First-principles data

When ScPdSi (Pnma) (r2SCAN-relaxed structure, b < a < c) is calculated with r²SCAN with spin–orbit coupling + Boltzmann transport with a constant mean free path (remark: not checked against measurements), the transverse orbital magnetoresistance Δρ/ρ (averaged over three axes, with field times mean free path at 100 T nm) is 2.3 %, the transverse orbital magnetoresistance Δρ/ρ (averaged over three axes, with field times mean free path at 1000 T nm) is 62 %, the longitudinal orbital magnetoresistance Δρ/ρ (averaged over three axes, with field times mean free path at 100 T nm) is 0.82 % and the longitudinal orbital magnetoresistance Δρ/ρ (averaged over three axes, with field times mean free path at 1000 T nm) is 18 %. We ran optB88-vdW//r²SCAN+rVV10 on the reaction Si-H* + RuO4 → Si-(RuO4·H)* on H-terminated 4H-SiC(0001) (one H per surface Si atom) (slab cell with a surface area of 0.98 nm²) (remark: r2SCAN+rVV10 missed its lab check on barriers; on the hexagonally stacked one of this polytype's two terraces) and found that its activation barrier (from the adsorbed state) is 0.49 eV and its transition-state energy (relative to the separated reactants) is 0.16 eV.